compound & space group & method & remark & energy of mixing ΔE$_{mix}$ (reference states: ThTl$_2$F$_6$ and ThIn$_2$F$_6$, both in space group P$\bar{6}$2m) [meV per atom] \\
\hline
InTlThF$_6$ & P$\bar{6}$, No. 174 & SevenNet-l3i5 (machine-learned potential) & doubtful: the cell and its end members may not have kept one structure & -2.313 \\